Calculated properties

formula; system; functional; remark; result
a Si vacancy near the interface of SiO2 on Si(110); 8.6 Å into the Si from interface 1, at a site bonded to 4 Si; DFT (r2SCAN); "one site in one model; the same calculation in HSE06 missed its lab check"; "0/-1 CTL with respect to the VBM of Si 0.51 eV; -1/-2 CTL with respect to the VBM of Si 0.71 eV"
O vacancy near the interface of HfO2/SiO2 on the (001) surface of Si; site bound to 3 Hf in a-HfO2, 1.6 Å away from interface 2, the first between SiO2 and HfO2; hybrid DFT (HSE06); "one site in one model; one charge is only metastable; the glass itself may hold the carrier; the defect moves or rebonds away from this site; this method missed its lab check"; "0/-1 CTL with respect to the VBM of Si 2.06 eV; E_c − E(0/-1), Si -0.94 eV; (0/-1) charge transition level above the VBM of amorphous SiO2 5.57 eV; thermodynamic transition level (0/-1), energy below the conduction band minimum of amorphous SiO2 1.91 eV; (0/-1) charge transition level above the VBM of amorphous HfO2 5.25 eV; thermodynamic transition level (0/-1), energy below the conduction band minimum of amorphous HfO2 0.30 eV"